DFT-r2SCAN run on Zn4P6ON12 (I-43m, #217), at 600 K finished: median heat-carrier speed = 4.2 km/s
r²SCAN+rVV10 run on Ga3AsSe3 (Cm, #8) finished: root-mean-square displacement of Ga along one axis at 298 K = 0.103 Å, root-mean-square displacement of As along one axis at 298 K = 0.093 Å, root-mean-square displacement of Se along one axis at 298 K = 0.107 Å
r²SCAN+U run on RbWO(P2O7) (P21/c, #14), at 300 K finished: lattice thermal conductivity = 0.99 W/m·K, lattice thermal conductivity κ_pure of isotopically pure material = 1.0 W/m·K, lattice thermal conductivity κL for 100 nm grains = 0.92 W/m·K, lattice thermal diffusivity = 0.53 mm²/s, heat-capacity-weighted anharmonic phonon linewidth as a percentage of frequency = 2.8
DFT-r2SCAN run on Ag2B2SeS3 (C2) finished: root-mean-square displacement of Ag along one axis at 298 K = 0.143 Å, root-mean-square displacement of B along one axis at 298 K = 0.090 Å, root-mean-square displacement of Se along one axis at 298 K = 0.100 Å, root-mean-square displacement of S along one axis at 298 K = 0.092 Å
DFT-HSE06 run on ScInSe2 (R3m, #160), tin on the indium site finished: E(0/-1) - E_VBM = 0.00 eV, E_CBM - E(0/-1) = 0.40 eV
DFT-r2SCAN run on NaCu3F8 (C2/m) finished: average Na Bader charge = 0.91 e, average Cu Bader charge = 1.56 e, average F Bader charge = -0.70 e
DFT-r2SCAN run on La3AuC (C2/m) finished: average volume per atom = 27.2 A^3/atom
r²SCAN+rVV10 with HSE06 band edges run on Ho(0001)/V2MoO8(010) interface (remark: this method failed a lab check: a barrier's change between two metals on one substrate; 4f levels left out) finished: electron Schottky barrier = -0.39 eV
r²SCAN+rVV10 run on Cs8Br4Cl3 (C2/m, #12) finished: effective electron mass in the b direction = 0.64 m_0, me* along a = 0.64 m_0, electron effective mass perpendicular to the ab plane = 16 m_0
r²SCAN+rVV10 with HSE06 band edges run on R-3m Bi2GeTe4(0001) on Fm-3m LaN(100) finished: band offset CBM(Bi2GeTe4) − CBM(LaN) = -0.66 eV
DFT-r2SCAN run on Cs2BaPu3O12 (P-1) finished: magnetization M = 0.11 μ_B/atom
r²SCAN with HSE06 band edges run on MoTeO6 (R-3, #148), terbium on the molybdenum site finished: zero-phonon line (ZPL) for electron capture at q = +2 = 1.54 eV, lattice reorganization energy λ (e⁻ capture, initial q = +2) = 1.12 eV, average phonon energy for electron capture in charge state +2 = 57 meV, classical NMP barrier (e⁻ capture, initial charge state +2) = 0.04 eV
r²SCAN shifted to the HSE06 gap run on FeSc7Cl12 (R-3, #148) finished: threshold energy for direct absorption of 10 per micrometer = 2.12 eV
DFT-r2SCAN run on a-Sc0.9Lu0.1O1.5–single-layer WS2 interface (remark: a learned potential made the glass; this method failed its lab check) finished: density ρ of the insulating film = 4.330 g/cc, ε∞ of the gate dielectric = 4.154
DFT-r2SCAN run on MgAu2Bi (P4/mmm) finished: Au quadrupolar coupling constant CQ (absolute value) = 179 MHz, highest Au NQR frequency = 89.7 MHz
DFT-r2SCAN run on a-Sc0.9B0.1O1.5–4H-SiC interface (remark: a learned potential made the glass) finished: density ρ of the insulating film = 3.549 g/cc, ε∞ of the gate dielectric = 4.021
r²SCAN with HSE06 band edges run on Na2Ga2GeO6 (C2/m), Mg on Ga's site, in the growth that favours it most (remark: further charges may be stable) finished: defect formation energy E^f for a mid-gap Fermi level = 0.75 eV
DFT-r2SCAN run on FeRuIr4 (Cmc21, #36) finished: ηQ(Fe) = 0.37, ηQ(Ru) = 0.17, highest Ru NQR frequency = 5.78 MHz
r²SCAN+SOC run on CrNiRh (Imm2, #44) finished: magnetocrystalline anisotropy K = 0.20 MJ/m³, E_MCA = 0.046 meV per magnetic atom
r²SCAN+rVV10 run on LaTe(100) on a SiO2(001) [P41212] substrate (remark: this method failed a lab check: work of separation) finished: work of separation W_sep = 0.64 J m-2
DFT-r2SCAN run on Na2HgGe2S6 (Cc, #9) finished: principal component of the electric field gradient at the mercury site = -6.39 ×10²¹ V/m², ηQ(Hg) = 0.14, Hg quadrupolar coupling constant CQ (absolute value) = 59.8 MHz, highest Hg NQR frequency = 30.0 MHz
DFT-r2SCAN run on NiPdPtAl (I-4m2, #119) finished: highest Pd NQR frequency = 10.9 MHz, principal component of the electric field gradient at the platinum site = -5.50 ×10²¹ V/m², ηQ(Pt) = 0.07, principal component of the electric field gradient at the aluminum site = -0.11 ×10²¹ V/m², ηQ(Al) = 0.07
r²SCAN+SOC run on V2Ir3Pt3 (P-6m2, #187) finished: orbital moment of Ir for c-axis magnetisation = 0.019 Bohr magnetons, Ir orbital magnetic moment (spin quantization axis along a) = 0.016 Bohr magnetons
r²SCAN+rVV10 run on SrLaAuSe3 (Cmcm, #63) finished: principal component of the electric field gradient at the gold site = 9.75 ×10²¹ V/m², ηQ(Au) = 0.97, Au quadrupolar coupling constant CQ (absolute value) = 129 MHz, highest Au NQR frequency = 73.9 MHz
r²SCAN+SOC run on FeNi2 (C2/m) finished: orbital magnetic moment of iron with spins along [−0.10 0 1] = 0.056 Bohr magnetons, m_orb(Fe) for M ∥ b = 0.049 Bohr magnetons
DFT-r2SCAN run on SrN (C2/m, #12) finished: root-mean-square displacement of Sr along one axis at 0 K = 0.041 Å, root-mean-square displacement of N along one axis at 0 K = 0.067 Å
DFT-r2SCAN run on CaAu2Ga2 (I4/mmm) finished: Au quadrupolar coupling constant CQ (absolute value) = 19.2 MHz, highest Au NQR frequency = 9.61 MHz
DFT-r2SCAN run on Th2OsPt3Si4 (P-4m2, #115), osmium-189 Mössbauer spectra finished: signed quadrupole coupling constant (QCC) of Os = -22.01 mm/s, principal component of the electric field gradient at the osmium site = -30.9 ×10²¹ V/m², ηQ(Os) = 0.00
r²SCAN with HSE06 band edges run on kyanite (Al2SiO5) (P-1, #2), vanadium on the aluminum site, site 2i at 0.45 0.7 0.7, in the growth that favours it most finished: defect formation energy E^f for a mid-gap Fermi level = 0.27 eV
r²SCAN with HSE06 band edges run on HfV2O7 (Pa-3), Al on Hf's site, in the growth that favours it most (remark: further charges may be stable) finished: defect formation energy E^f for a mid-gap Fermi level = 1.36 eV
r²SCAN with HSE06 band edges run on thoreaulite (SnTa2O6), native tin interstitial, in the growth that favours it most (remark: further charges may be stable) finished: defect formation energy at the valence band maximum (q = +2) = -0.62 eV
DFT-r2SCAN run on BaPdPtAl5 (Imm2, #44) finished: principal component of the electric field gradient at the platinum site = -2.70 ×10²¹ V/m², ηQ(Pt) = 0.95